TaS4At (P-1) by r2SCAN+rVV10 => mean atomic volume 26.2 Å³ per atom